DFT results

Calculations on RbLiO2 [C2/m] with AFQMC on cohesion (against r2SCAN) yield a correction by AFQMC to the cohesive energy of 0.01 eV per atom.
With AFQMC on cohesion (against r2SCAN+rVV10), we obtain for SSi [C2/c, monoclinic] a correction by AFQMC to the cohesive energy of -0.01 eV per atom.
Calculations on CaO₆Pt₃ [Cmmm, orthorhombic] with AFQMC on cohesion (against r2SCAN) yield a correction by AFQMC to the cohesive energy of -0.05 eV per atom.
Calculations on CaZn2F6 [P-31m] with AFQMC on cohesion (against r2SCAN) yield a correction by AFQMC to the cohesive energy of -0.07 eV per atom.
Calculations on B₂O₃-II with AFQMC on cohesion (against r2SCAN) yield a correction by AFQMC to the cohesive energy of -0.06 eV per atom.
Calculations on BeCN₂ [Pbcm, orthorhombic] with AFQMC on cohesion (against r2SCAN) yield a correction by AFQMC to the cohesive energy of -0.10 eV per atom.
With AFQMC on cohesion (against r2SCAN), we obtain for cubic BaF2 [Fm-3m] a correction by AFQMC to the cohesive energy of -0.09 eV per atom.
Calculations on Be₄KP₃ [P4/mmm, tetragonal] with AFQMC on cohesion (against r2SCAN) yield a correction by AFQMC to the cohesive energy of -0.09 eV per atom.